{"compound": "m-phase HfO2(001) on an amorphous SiO2 layer", "system": "interstitial H (charge -1; 4.5 Å into the monoclinic HfO2 from the interface; nearest its centre are H at 0.0 Å, Hf at 2.0 Å and Hf at 2.1 Å) in a stack", "method": "PBEsol on HSE06 geometries", "remark": "atoms' shifts narrowly missed their lab check; one small model of the interface", "initial-state shift in the 1s binding energy of one oxygen atom caused by the defect centered 3.6 Å away [eV]": -0.16, "initial-state shift in the 1s binding energy of one oxygen atom caused by the defect centered 3.7 Å away [eV]": -0.30}